First-principles data

PBE gives the (100) facet of rutile IrO2 (11.4 Å film) a mean nearest-neighbor separation of 1.976 Å, a distance between the top and bottom atomic planes of the slab of 11.06 Å and a closest atom–atom distance of 1.960 Å. HSE06@PBE predicts that ZnGaPS (R3m) has a computed minimum vertical band gap of 2.784 eV. PBE predicts that a copper dopant on a cadmium site in alpha-CdSO4 (Pmn2_1) (1 in 4) has a computed largest gap near E_F of 2.040 eV and a computed HOMO-LUMO gap of 0.347 eV. r2SCAN predicts that Cu2Ag2In3Sn (Pmm2) has a computed E_g of 0.0 eV.